When tetragonal CsRb2KS2 (cesium rubidium potassium sulfide) [P-4m2, No. 115] is calculated with DFT (LDA), the average electron effective mass is 0.33 mₑ. When Fr2KYCl6 [Fm-3m] is calculated with DFT (PBEsol), the average electron effective mass is 0.38 mₑ. We ran BEEF-vdW on orthorhombic CsRbSbF5 [Amm2, No. 38] and found that its average electron effective mass is 1.22 mₑ. When CaSrSTe [R3m] is calculated with optB88-vdW, the average electron effective mass is 0.42 mₑ.